Calculated properties

Formula	Method	Result
Mo2N(101) (I41/amd)/Ag3Sn(021) (Pmmn)	r²SCAN+rVV10	work of separation 3.53 J/m²; shortest distance across 2.83 Å; contact potential -0.40 eV
ScRu on CdSe(10-10)	DFT-r2SCAN	interface energy -0.65 J/m²